When a neutral Rb vacancy in RbMg4Sb3 (space group P4/mmm) (32-atom cell, from the pure elements) is calculated with MACE-MPA-0 (machine-learned potential), the ΔEf is 1.6 eV. When a neutral tantalum-on-niobium antisite defect (Ta_Nb) in tantalum niobium carbide (Ta4Nb2C3) (space group P31m, #157) (27-atom supercell, elemental reference states) is calculated with r²SCAN, the ΔEf is -0.2 eV. When the neutral oxygen vacancy (V_O) in barium yttrium gold oxide (Ba2YAuO6) (space group Fm-3m, #225) (40-atom supercell, elemental reference states) is calculated with SevenNet-0 (machine-learned potential), the ΔEf is 0.8 eV. When the neutral phosphorus vacancy (V_P) in titanium phosphide (Ti5P3) (space group P6_3/mcm, #193) (32-atom host supercell, P-rich regime) is calculated with r²SCAN, the ΔEf is 4.2 eV.